Calculated properties

A Li interstitial defect in monoclinic hafnium oxide (defects of charge +1 at 1×10²⁰ cm⁻³, 300 K, single-mode relaxation time approximation, no scattering by free electrons or holes) was studied in PBEsol (partly with r2SCAN force constants) + T-matrix and Boltzmann transport (remark: the same calculation in r2SCAN missed its lab check on dopants that give free carriers; the defect's scattering is probably a little low; the host's anharmonic force constants fit less well than usual), where its frequency at which the cumulative κL reaches 50% of its total equals 2.2 THz and its cutoff phonon mean free path for 50% accumulation of κ_lat equals 43 nm. Within r²SCAN, oxygen vacancy near the Al₂O₃/Si(001) interface (0.2 Å into the amorphous Al2O3 from interface 1, the upper (001) face of Si against Al2O3, total charge 0, reaction: among the atoms of the O vacancy + H2, a step that breaks Si-Si, Al-O, O-Al, O-Al and H-H and forms Si-H, Si-H, Si-H and Al-H) (remark: one path at one site in one model; a more direct path may be much lower; not checked against measurements) is found to have an ETS − E(site⁰) − E(H₂, gas) of 1.97 eV.